{"compound": "GeSe2 glass", "system": "one CO molecule, lowest-energy site in one cell, centered 3.63 Å from the nearest atom of the pristine glass, shortest contact C–Se 3.45 Å", "method": "rev-vdW-DF2 on r2SCAN+rVV10 geometries", "remark": "not checked against measurements; a learned potential made the glass", "solution energy (from the free gas, negative if bound) [eV]": -0.27}
{"compound": "loss of one H atom from adsorbed HCOOH to the Rh(211) surface, leaving COOH* and H*, at a CO precoverage of 9.4 per nm²", "system": "lateral cell area: 1.07 nm²", "method": "harmonic transition-state theory on r2SCAN+rVV10//rev-vdW-DF2", "remark": "the same calculation in rev-vdW-DF2 missed its lab check on clean surfaces' barriers; the barrier may be too high, as the path starts above the reactants' lowest state; the slab's lower magnetic state isn't used", "log10 of the forward rate constant in s⁻¹ (200 °C)": 3.3, "log10 of the forward rate constant in s⁻¹ (300 °C)": 4.9, "log10 of the forward rate constant in s⁻¹ (400 °C)": 6.0}